Compound; Symmetry; Case; Functional; Remark; Defect formation energy [eV]
NiAu3As8; R-3; neutral Au vacancy, 24-atom cell, from the pure elements; SCAN+rVV10; doubtful: it includes the strain energy of another functional's geometry; 2.11
Cs2HgClBr3; Immm; Hg_i⁰ defect, relative to the pure elements, supercell of 35 atoms; LDA; -; 0.66
Ti2Si3C5; Imm2; v_C⁰ defect (next to 1 Si and 3 Ti), relative to the pure elements, supercell of 50 atoms; PET-MAD-S 1.6 (machine-learned potential); -; 1.69
Mg3PdGa2Al3; P31m; neutral Ga vacancy, 27-atom cell, from the pure elements; rSCAN; doubtful: it includes the strain energy of another functional's geometry; 1.29
Rb2Na2ThO4; C2/m; H_i⁰ defect, relative to the pure elements, supercell of 27 atoms; PBEsol; -; 0.59
NbCoAl5; P4/mmm; neutral Co-on-Al antisite (11-fold site), 28-atom cell, from the pure elements; r2SCAN; doubtful; 0.20
Ti4V2C3N3; P3m1; C_N⁰ defect (site 2 of 3), relative to the pure elements, supercell of 48 atoms; PBEsol; doubtful: the cell may not be fully relaxed; 1.86
TaNb5As2P4; P1; v_Ta⁰ defect, relative to the pure elements, supercell of 48 atoms; r2SCAN+SOC; doubtful: it includes the strain energy of another functional's geometry; 4.54
V2WSi6; C222; neutral W-on-V antisite, 36-atom cell, from the pure elements; PET-OMat-S (machine-learned potential); -; 0.61
BiTe2; C2/m; Bi_Te⁰ defect (site 4 of 4), 36-atom host supercell, Te-rich regime; r2SCAN+D4+SOC; doubtful: it includes the strain energy of another functional's geometry; 0.76
Ti2Pt3S5Se5; P3m1; v_S⁰ defect (site 2 of 5), relative to the pure elements, supercell of 45 atoms; rVV10; -; 1.75
Sn5S6Se4; P-3m1; neutral S vacancy (site 2 of 3), 45-atom cell, from the pure elements; r2SCAN-L; doubtful: it includes the strain energy of another functional's geometry; 1.51
HfTiSSe3; -; neutral S vacancy in a sheet, 36-atom cell, from the pure elements; PBEsol; -; 2.14
Y2IrPdC; P4/mmm; v_Ir⁰ defect, relative to the pure elements, supercell of 40 atoms; SevenNet-0 (machine-learned potential); -; 3.06
PdCuSn4; Fmmm; v_Sn⁰ defect, relative to the pure elements, supercell of 24 atoms; HSE06; doubtful: it includes the strain energy of another functional's geometry; 0.41
TaW4Ir5; P4/mmm; v_W⁰ defect (site 2 of 2), relative to the pure elements, supercell of 40 atoms; r2SCAN+SOC; -; 2.95